When TiSnGe4O12 (C2) is calculated with LDA (remark: doubtful: it includes the strain energy of another functional's geometry), the excess enthalpy over a mechanical mixture of C2/c TiGe2O6 and C2/c SnGe2O6 is -0.194 meV per atom.